akimotoite (MgSiO₃) | HSE06@PBE | calculated energy gap 8.30 eV; vs observed: MgSiO3 (enstatite, Pbca): band gap = 8.8 eV (300 K, normal-incidence specular reflectance)
Nb₃N₅(001) surface (space group Cmcm, orthorhombic), 15.5 Å slab | PBE | calculated energy gap 0.95 eV